* CsCl-type TlBr: r2SCAN+D3 high-frequency dielectric constant 5.59; vs lab value: electronic permittivity 5.4 (table mostly at 300 K)
* weissbergite (TlSbS2), at the r2SCAN+rVV10 geometry: r2SCAN with spin-orbit coupling (remark: by independent particles and with the shift to HSE06's gap) high-frequency dielectric constant 9.57; vs lab value: electronic permittivity 10.732 (300 K, refractive index dispersion)